Computed values

[MACE-MPA-0 (machine-learned potential)] hexagonal WCoGe (P-62m): elastic constant C44 = 115.9 GPa, Poisson's ratio (Hill average) = 0.350, longitudinal speed of sound in a polycrystal = 5.023 km/s, transverse speed of sound in a polycrystal = 2.412 km/s, elastic Debye temperature = 340.7 K
[MACE-MPA-0 (machine-learned potential)] tetragonal Ag9Cu (P4/m): elastic constant C44 = 41.76 GPa, Poisson's ratio (Hill average) = 0.361, longitudinal speed of sound in a polycrystal = 3.494 km/s, transverse speed of sound in a polycrystal = 1.629 km/s, elastic Debye temperature = 210.4 K